{"formula": "4H-SiC", "sg": "#186", "case": "defect pair of a Sc dopant on a Si site and a Si vacancy, both on k sites of Si, spin moment 1 μB in charge state 0 and 2 μB in charge state -1", "xc": "HSE06", "remark": "the same atoms are lower as another defect; the spin is unsure; may be a broken-symmetry spin state; such values missed their lab check", "PL FWHM (0 K, electron capture, initial charge 0) [eV]": 0.35, "emission FWHM at 0 K for hole capture in charge state -1 [eV]": 0.41}
{"formula": "amorphous In-Zn mixed oxide with a molar In-to-Zn ratio of 5:1", "case": "O atom (bonded to 3 In at 2.04 to 2.28 Å), undefected host, quenched structure no. 6", "xc": "LAK on r²SCAN geometries", "remark": "such values missed their lab check; a learned potential made the glass", "C_Q (e²qQ/h) of ¹⁷O [MHz]": 4.56}
{"formula": "Ta_Co substitutional defect at the Σ11 (113) symmetric [1-10]-tilt grain boundary in fluorite CoSi₂", "case": "one solute per 0.94 nm² of boundary area", "xc": "r2SCAN", "remark": "not checked against measurements; the host has moments that may be an artifact; the fracture surfaces are metastable", "free-surface segregation energy from its most stable form, off the lattice sites beside an empty Co site, in bulk CoSi2 (negative if bound) (solute at its most stable site on either fracture surface) [eV]": -2.43}
{"formula": "amorphous In-Zn mixed oxide with a molar In-to-Zn ratio of 1:5", "case": "Zn atom (bonded to 4 O at 1.91 to 2.01 Å) (the lower in coupling of 2 such), undefected host, quenched structure no. 3", "xc": "LAK on r²SCAN geometries", "remark": "such values missed their lab check; a learned potential made the glass", "⁶⁷Zn quadrupolar coupling constant C_Q [MHz]": 17.7}
{"formula": "zincblende InP", "case": "defect pair of a Be dopant on an In site and a P-on-In antisite, charge +1, Cs symmetry, local vibrational mode: the 3rd highest of 14 found about its light atoms", "xc": "HSE06 at r²SCAN's lattice", "remark": "further local modes may be missing; the cell may be too small", "harmonic vibrational frequency (64-site supercell, single k-point) [cm^-1]": 397}
{"formula": "reduced-density amorphous InGaZnO₄ (ρ = 5.53 g cm⁻³)", "case": "In atom (neighbours O at 2.06, 2.19, 2.24 and 2.32 Å; H at 1.73 Å; nearest metal Zn at 2.94 Å; 1.73 Å from the defect) at an O vacancy with one H 4.3 Å away (charge +1; as H on metal; the missing O was bonded to 3 Ga and 1 Zn; the metals nearest to the vacant site are Ga at 2.1 Å, Zn at 2.2 Å, Ga at 2.4 Å, Ga at 2.5 Å and Ga at 3.1 Å)", "xc": "HSE06 ΔSCF on r²SCAN geometries", "remark": "not checked against measurements; a learned potential made the glass; the structure isn't a minimum in HSE06; without the cell's charged background, about 0.2 eV higher per unit of positive charge", "In 3d core-level binding energy shift relative to the In average in the defect-free film [eV]": 0.19}
{"formula": "bare Pd(111)", "case": "Al atom (in C2H5Al; bonded to C, and to 3 Pd of the surface) of reacted AlEt3 (split into C2H5Al (on Pd) and 2 × C2H5 (on Pd)), coverage 0.95 per nm²", "xc": "RPBE ΔSCF on r²SCAN+rVV10 geometries", "remark": "its lab check passed, but had no case like this; its calibration, in a metal, may not carry over; other products may be lower", "BE(Al 2p3/2) relative to the Fermi edge with single-line experimental calibration [eV]": 72.31}
{"formula": "InAlP2", "sg": "P-4m2", "case": "Ba on In's site", "xc": "r²SCAN with HSE06 band edges", "remark": "this method missed its lab check on levels", "ZPL energy for electron capture by the 0 charge state [eV]": 1.46, "relaxation energy for electron capture in charge state 0 [eV]": 0.27, "average vibrational quantum for electron capture by a centre of charge 0 [meV]": 26, "Huang–Rhys factor S (lower bound, electron capture, q = 0)": 10.5, "classical barrier for nonradiative electron capture in the 0 charge state [eV]": 1.29, "PL FWHM (300 K, electron capture, initial charge 0) [eV]": 0.29}
{"formula": "hydroxylated bixbyite Y2O3(111), with 3.1 bridging OH per nm²", "case": "C atom (in C2H6Al; bonded to 3 H and Al; C-Al 1.99 Å) of the adsorbed product of the step O-H* + AlMe3 → O-AlMe2* + CH4, coverage 0.52 per nm²", "xc": "r²SCAN+rVV10", "remark": "the product may have lower forms", "C-H bond distance [angstrom]": 1.10, "perpendicular height above the outermost heavy atom of the adsorbate-free substrate [angstrom]": 2.5}
{"formula": "ordered Hf₀.₅Zr₀.₅O₂", "sg": "#7", "case": "O interstitial, spin state with total moment 0 μB for defect charge +2 and 1 μB for defect charge +1, metastable form of the defect at charge +2", "xc": "r2SCAN", "remark": "one charge is never the lowest (negative U); one vibration describes it poorly; one charge would lose its carrier to a band; such values missed their lab check", "effective phonon energy ħΩ in charge state +2, along the +2/+1 configuration coordinate [meV]": 45, "Huang–Rhys factor for lattice relaxation after the charge-state change +2 → +1, evaluated in charge state +1": 140, "effective phonon energy ħΩ in charge state +1, along the +2/+1 configuration coordinate [meV]": 24, "PL FWHM (0 K, electron capture, initial charge +2) [eV]": 1.01}
{"formula": "In-Ga-Zn oxide (amorphous, 2:1:2 metal atomic ratio)", "case": "Zn atom (neighbours O at 1.94, 1.97, 1.98 and 2.00 Å; nearest metal Ga at 3.00 Å; 2.6 Å from the defect) at interstitial H (charge +1; as a hydroxyl; nearest metals Ga at 2.5 Å, Ga at 2.5 Å, Zn at 2.6 Å, In at 2.7 Å and In at 2.7 Å)", "xc": "r²SCAN ΔSCF", "remark": "not checked against measurements; a learned potential made the glass; includes a lasting rearrangement of the glass; without the cell's charged background, about 0.2 eV higher per unit of positive charge", "Zn 2p core-level binding energy shift relative to the Zn average in the defect-free film [eV]": -0.08}
{"formula": "TiN(001)–amorphous Al₂O₃–TiN(001) junction", "case": "O atom (bonded to 3 Al at 1.73 to 1.82 Å; 2.6 Å from the defect's centre; 3.7 Å into the amorphous Al2O3 from the electrode's outer plane) at N on O's site (2.1 Å into the amorphous Al2O3 from the electrode's outer plane) in a stack", "xc": "r²SCAN ΔSCF", "remark": "atoms' shifts narrowly missed their lab check; one small model of the interface; the stack has a lower, rebuilt form; the shift's zero is unsure by a few tenths of an eV", "O 1s XPS chemical shift from the mean binding energy 3–5.5 Å from the metal electrode in defect-free amorphous Al₂O₃ [eV]": -0.38}